Computed values

Compound  System  Method  Remark  Result
the first intermediate in the aqueous cleavage of the Ge-Ge bond of Ge(GeH3)(OH)2-GeH3 (a cluster model of germanium) by NH2O⁻  3 further explicit waters, etchant at 1 mol/L, associative path; at this point: adduct  ωB97M-V/SMD//B3LYP-D4  -  Ge-Ge Wiberg bond order (bond to the leaving group) 0.91; q$_{IAO}$(central Ge) 0.94 e; partial charge on the leaving germanium from intrinsic atomic orbital analysis 0.22 e
wurtzite GaN with Sc on 4.17% of the cation sites  stress-free, one quasi-random Ga46Sc2N48 cell  DFT-PBEsol  the same calculation in r2SCAN+rVV10 missed its lab check  ordinary component of the high-frequency dielectric tensor, E ⊥ c 5.90; out-of-plane optical dielectric constant (parallel to c) 6.08
Al$_{0.67}$Sc$_{0.33}$N (wurtzite), Mg content 2.08% and Hf content 2.08% of cation sites  zero stress, one Al$_{30}$Sc$_{16}$HfMgN$_{48}$ special quasirandom structure (SQS), single-domain  DFT (LDA)  not checked against measurements  elastic tensor component C$_{11}$ 304 GPa; elastic tensor component C$_{12}$ 159 GPa; elastic tensor component C$_{13}$ 142 GPa; elastic tensor component C$_{33}$ 175 GPa; elastic tensor component C$_{44}$ 102 GPa
gas-phase dissociation Nb(NtBu)(OH)2⁺ → Nb(OH)2⁺ + NtBu  -  ωB97M-V//ωB97X-D3(BJ)  not checked against measurements  ΔE of dissociation at 0 K 5.20 eV
interstitial H in amorphous InGaZnO$_4$ (cooling rate of 3 × 10¹² K/s)  168-atom supercell, sample 4  DFT (r2SCAN)  a learned potential made the glass; not checked against measurements; the RPA puts such levels lower in energy; the trap may ionise in a larger cell  depth of the thermodynamic transition level ε(+1/-1) below the CBM, using the most stable site for each charge -0.95 eV
2×1-reconstructed silicon (001) surface passivated with hydrogen  reaction GeCl2(g) + H* → GeHCl2* (insertion in a surface bond) at a surface Ge atom next to Ge, simulation cell of area 2.36 nm²  r²SCAN+rVV10  -  Ge-Ge distance at the transition state (a bond that the reaction forms) 2.56 Å; saddle-point distance R(Ge···H) of the bond formed in the reaction 1.71 Å; saddle-point distance R(Ge···H) of the bond broken in the reaction 1.97 Å; lower bound on the imaginary frequency of the transition state 244 cm-1
amorphous In-Ga-Zn oxide (In:Ga:Zn = 5:1:3)  O atom (bonded to 2 In and 3 Zn; 2.96 Å from the defect) at an O vacancy holding one H (charge +1; as H on metal; the missing O was bonded to 3 In and 1 Zn; nearest metals In at 2.0 Å, In at 2.4 Å, In at 2.5 Å, Zn at 2.9 Å and In at 3.4 Å)  DFT (r2SCAN)  not checked against measurements; a learned potential made the glass; the structure isn't a minimum in HSE06; without the cell's charged background, about 0.2 eV higher per unit of positive charge; with the core hole its sign may differ  initial-state O 1s binding energy relative to the average for oxygen in the defect-free film -0.02 eV; change in the atom's initial-state O 1s binding energy on introducing the defect 0.21 eV
Ce-doped monoclinic Hf$_{0.5}$Zr$_{0.5}$O$_2$ (P21/c) with 9.38% of cation sites substituted  zero stress, one Zr$_{15}$Hf$_{14}$Ce$_3$O$_{64}$ special quasirandom structure (SQS)  DFT-PBEsol  not checked against measurements  orientationally averaged ε$_∞$ 5.35
unsaturated bond on a Ge atom bonded to three other Ge atoms, close to the interface of GeO$_2$ on Ge(001)  1.5 Å into the Ge from interface 2, total charge 0, reaction: Ge-H → bare Ge + H in a nearby bond  RPBE + transition-state theory with a kT/h prefactor  one path at one site in one model; not checked against measurements  decadic logarithm of the forward rate constant in 1/s, corrected for zero-point energy, at 125 °C -7.7; decadic logarithm of the forward rate constant in 1/s, corrected for zero-point energy, at 400 °C 0.9; decadic logarithm of the ZPVE-corrected rate constant of the reverse reaction in s⁻¹ at 125 °C 7.1; decadic logarithm of the ZPVE-corrected rate constant of the reverse reaction in s⁻¹ at 400 °C 9.7
0.25 ML O(fcc)/Ir(111)-(2×2)  Cl atom (in Cl3Si; bonded to Si, and to Ir of the surface) of reacted SiCl4 (split into Cl3Si (on Ir and O) and Cl (on Ir)), adsorbate coverage of 0.98 per nm²  PBEsol ΔSCF on r²SCAN+rVV10 geometries  its lab check passed, but had no case like this; other products may be lower  binding energy of the Cl 2p3/2 photoemission line (zero at the Fermi level, calibrated using one measured line) 199.37 eV
gas-phase EI fragmentation CrI$_3$ + e⁻ → [CrI$_2$]⁺ (rearrangement ion) + I + 2e⁻  -  CCSD(T)//ωB97X-D3(BJ)  not checked against measurements; some of this molecule's thresholds have a large triples correction; includes a large, rough spin-orbit shift  0 K thermochemical limit for the reaction 10.62 eV
gas-phase ion-pair formation e⁻ + Al(CH2Ph)Cl2 → Al(CH2Ph)Cl⁺ (rearranged) + Cl⁻ + e⁻  -  r²SCAN-D4//ωB97X-D3(BJ)  not checked against measurements  0 K thermochemical limit for the reaction 7.86 eV